DFT results

Compound; Space group; System; Method; Result
Co2PGe; P-6m2; -; r2SCAN; "density of states within about 0.2 eV of the Fermi energy 0.542 states/eV per atom; Fermi-surface average of v_F 5.464 10⁵ m/s"
Sr2HfRuO6; P4/mmm; at 5 GPa; r2SCAN; "density of states within about 0.2 eV of the Fermi energy 0.170 states/eV per atom; spin polarization ratio near the Fermi energy -90.98 %; largest single-site spin moment (m_max) 1.468 Bohr magnetons"
β-Sn; I41/amd; -2.4% uniaxial strain along [110]; MS2; "density of states within about 0.2 eV of the Fermi energy 0.489 states/eV per atom; Fermi-surface average of v_F 12.55 10⁵ m/s"
HfVTe4; P2/m; -; WC; "density of states within about 0.2 eV of the Fermi energy 0.545 states/eV per atom; spin polarization ratio near the Fermi energy 63.06 %; largest single-site spin moment (m_max) 1.455 Bohr magnetons"